Calculated properties

thermal ALD of NiSi2 on Si-terminated NiSi2(111) using NiCl2 and then SiH3CH3, doses: 10 Pa for 2 s then 100 Pa for 10 s, with 5 s purges
functional: a mean-field microkinetic model on rev-vdW-DF2 (worse than guessing on published processes)
remark: this model missed its lab check; growth from the precursor alone may be false; some by-products' volatility is assumed; saturation is unsure, as dense layers rebuild the surface; unlimited, CVD-like growth from an endless supply of gas, off the film's composition; the amount may depend on the film's assumed reach
net Ni GPC at 400 °C: 24 atoms/nm²
net Si GPC at 400 °C: 14 atoms/nm²

thermal ALD of Ni2Si on Ni-terminated δ-Ni2Si(100) (axes b < a < c) from Ni(Me-amd)2, then SiH4, doses: 10 Pa for 2 s then 100 Pa for 10 s, with 5 s purges, Me-amd: N,N'-dimethylacetamidinate
functional: a mean-field microkinetic model on rev-vdW-DF2 (worse than guessing on published processes)
remark: this model missed its lab check; growth from the precursor alone may be false; the precursor already loosens a ligand as it lands; the model has no sink for the precursor's carbon, so any that stays limits growth; saturation is unsure, as dense layers rebuild the surface; by-products leave only because the model's crowding weakens their binding; unlimited, CVD-like growth from an endless supply of gas, off the film's composition, with solid C favoured
net Ni GPC at 400 °C: 130000 atoms/nm²
net Si GPC at 400 °C: 270000 atoms/nm²